DFT results

## otherwise H-covered Si(001)-2×1, reaction NH3(g) → NH2* + H* (dissociative adsorption; NH2 goes to the Si atom and H to the Ge atom) at the two atoms of one dimer (bare Si and bare Ge), 2.36 nm² cell
transition-state theory on RPBE//r2SCAN+rVV10 results
remark: r2SCAN+rVV10 missed its lab check on barriers
log10 of the rate of crossing the barrier in s⁻¹ (from the gas at 1 Torr, per free site, 600 °C): 2.0
log10 of the rate of crossing the barrier in s⁻¹ (from the gas at 1 Torr, per free site, 800 °C): 2.2
log10 of the rate of crossing the barrier in s⁻¹ (from the gas at 1 Torr, per free site, 1000 °C): 2.3
log10 of the rate constant of crossing the barrier in s⁻¹ (from the adsorbed state, 400 °C): 6.4
log10 of the rate constant of crossing the barrier in s⁻¹ (from the adsorbed state, 600 °C): 7.9
log10 of the rate constant of crossing the barrier in s⁻¹ (from the adsorbed state, 800 °C): 8.8

## amorphous SiO2 terminated with free OH groups at 1.4 per nm², etch step (*O)2SiF2 + HCl(g) → (*O)SiClF2 + *OH (HCl breaking the Si-O back bond; once the site has reacted with 1 HF), central Si with r(Si–F) = 1.58, 1.58 Å and r(Si–O) = 1.59, 1.60 Å before reaction, scissile bond 1.60 Å, A_cell = 1.45 nm²
transition-state theory on HSE06-D3(BJ)//r2SCAN+rVV10 with a ωB97M-V cluster correction results
remark: r2SCAN+rVV10 missed its lab check on barriers; one patch of a glass that a learned potential made; one site of one small amorphous model; the surface is metastable, as it has a lower form
log10 of the rate of crossing the barrier in s⁻¹ (from the gas at 1 Torr, per free site, 25 °C): -14.0
log10 of the rate of crossing the barrier in s⁻¹ (from the gas at 1 Torr, per free site, 250 °C): -7.0
log10 of the rate of crossing the barrier in s⁻¹ (from the gas at 1 Torr, per free site, 600 °C): -3.2
log10 of the rate constant of crossing the barrier in s⁻¹ (from the adsorbed state, 25 °C): -9.8
log10 of the rate constant of crossing the barrier in s⁻¹ (from the adsorbed state, 250 °C): -0.7
log10 of the rate constant of crossing the barrier in s⁻¹ (from the adsorbed state, 600 °C): 4.1

## slab of Si(111) whose top-layer atoms are each capped with one H, etch step (*Si)GeHF2 + HCl(g) → *SiH + GeHClF2(g) (HCl breaking the last Ge-Si back bond), 1.15 nm² surface cell
transition-state theory on rev-vdW-DF2//r2SCAN+rVV10 results
remark: r2SCAN+rVV10 missed its lab check on barriers
log10 of the rate of crossing the barrier in s⁻¹ (from the gas at 1 Torr, per free site, 25 °C): -20.0
log10 of the rate of crossing the barrier in s⁻¹ (from the gas at 1 Torr, per free site, 250 °C): -10.3
log10 of the rate of crossing the barrier in s⁻¹ (from the gas at 1 Torr, per free site, 600 °C): -5.1
log10 of the rate constant of crossing the barrier in s⁻¹ (from the adsorbed state, 25 °C): -14.5
log10 of the rate constant of crossing the barrier in s⁻¹ (from the adsorbed state, 250 °C): -3.3